First-principles data

We ran DFT (r2SCAN) on LiGaGe-type lithium zinc antimonide and found that its bulk elastic modulus is 51 GPa.
When triclinic distrontium divanadate is calculated with DFT (r2SCAN), the bulk elastic modulus is 58 GPa.
We ran DFT (r2SCAN) on Pd₅Pt₆Zn (No. 71) and found that its bulk elastic modulus is 223 GPa.
We ran DFT (r2SCAN) on Mn₃PdAl₄ (No. 47) and found that its bulk elastic modulus is 108 GPa.
When Mn-I boracite (No. 219) is calculated with r2SCAN+U, the bulk elastic modulus is 159 GPa.
When V2AuC (P63/mmc) is calculated with DFT (r2SCAN), the bulk elastic modulus is 203 GPa.
When Zr3Ir2CuZnAl2 (Amm2) is calculated with DFT (r2SCAN), the bulk elastic modulus is 158 GPa.
When Y₄CNSe₂ (No. 10) is calculated with DFT (r2SCAN), the bulk elastic modulus is 110 GPa.
We ran DFT (r2SCAN) on ordered SrMg₀.₂₅Zn₀.₇₅ (No. 123) and found that its bulk elastic modulus is 25 GPa.
When ScRu₆As₄ (No. 187) is calculated with DFT (r2SCAN), the bulk elastic modulus is 222 GPa.
When BaRh₁₂B₆ (No. 166) is calculated with DFT (r2SCAN), the bulk elastic modulus is 215 GPa.
When Sc₄CO (No. 74) is calculated with DFT (r2SCAN), the bulk elastic modulus is 102 GPa.